ordered Sr₀.₂₅Ca₀.₇₅Hg₂ (Cm, No. 8) by r²SCAN (remark: doubtful: the reference from which the result counts may be unsound) → formation energy referenced to the Imma phases of CaHg₂ and SrHg₂ 7.464 meV/atom
Sr3CaHg8 (Cm) by r²SCAN (remark: doubtful: the reference from which the result counts may be unsound) → formation energy referenced to the Imma phases of CaHg₂ and SrHg₂ 6.870 meV/atom